LuRuIrGa2 (I-4m2) | DFT-PBEsol | V/N: 17.2 Å^3/atom
KLiBeTe2 (P3m1) | LDA+U (remark: without LO-TO splitting) | ω_max(Γ): 472 cm^-1
InBr2Cl (P1) | optB88-vdW | V/N: 30.2 Å^3/atom
HgPb3STe3 (R3m) | DFT-r2SCAN | m_e*: 0.44 m₀